[an optimally tuned hybrid (PBE-based, with a spin-orbit correction)] barium copper sulfur fluoride (P4/nmm): calculated excess of the least direct gap over the band gap, by the optimally tuned hybrid = 0.00 eV
[an optimally tuned hybrid (PBE-based)] monazite-type calcium sulfate: calculated excess of the least direct gap over the band gap, by the optimally tuned hybrid = 0.00 eV, tuned share of exact exchange at short range = 36.1 %, spread of the Wannier function that it's tuned on = 1.68 Å²
[an optimally tuned hybrid (PBE-based)] calcium carbide (I4/mmm): calculated excess of the least direct gap over the band gap, by the optimally tuned hybrid = 1.22 eV, tuned share of exact exchange at short range = 37.3 %, spread of the Wannier function that it's tuned on = 1.70 Å²
[an optimally tuned hybrid (PBE-based)] calcium squarate (I41/amd): calculated excess of the least direct gap over the band gap, by the optimally tuned hybrid = 0.07 eV, tuned share of exact exchange at short range = 45.1 %, spread of the Wannier function that it's tuned on = 2.47 Å²
[an optimally tuned hybrid (PBE-based, with a spin-orbit correction)] BiNbO4 (Pnna): calculated excess of the least direct gap over the band gap, by the optimally tuned hybrid = 0.11 eV
[an optimally tuned hybrid (PBE-based, with a spin-orbit correction)] SrCuSF (P4/nmm): calculated excess of the least direct gap over the band gap, by the optimally tuned hybrid = 0.00 eV
[an optimally tuned hybrid (PBE-based)] magnesium cyanamide (R-3m): calculated excess of the least direct gap over the band gap, by the optimally tuned hybrid = 0.74 eV, tuned share of exact exchange at short range = 36.4 %, spread of the Wannier function that it's tuned on = 3.23 Å²
[an optimally tuned hybrid (PBE-based)] CaO3 (Aea2): calculated excess of the least direct gap over the band gap, by the optimally tuned hybrid = 0.00 eV, tuned share of exact exchange at short range = 41.1 %, spread of the Wannier function that it's tuned on = 2.23 Å²
[an optimally tuned hybrid (PBE-based, with a spin-orbit correction)] Zn3Al2Te6 (R3): calculated excess of the least direct gap over the band gap, by the optimally tuned hybrid = 0.00 eV
[an optimally tuned hybrid (PBE-based, with a spin-orbit correction)] Zn2GeS4 (I-4): calculated excess of the least direct gap over the band gap, by the optimally tuned hybrid = 0.00 eV
[an optimally tuned hybrid (PBE-based, with a spin-orbit correction)] Rb2LaNb2O7Cl (P4/mmm): calculated excess of the least direct gap over the band gap, by the optimally tuned hybrid = 0.03 eV
[an optimally tuned hybrid (PBE-based, with a spin-orbit correction)] chalcopyrite zinc germanium phosphide (I-42d): calculated excess of the least direct gap over the band gap, by the optimally tuned hybrid = 0.16 eV